First-principles data

When the 119Sn Mössbauer spectrum of HfRuRhSn (space group I-4m2) is calculated with DFT (r2SCAN), the isomeric shift of Sn referred to CaSnO3 or SnO2 is 1.28 mm/s, the QS(Sn) is -0.08 mm/s, the Sn-site V_zz is 0.97 ×10²¹ V/m² and the Sn quadrupolar asymmetry parameter η_Q is 0.00.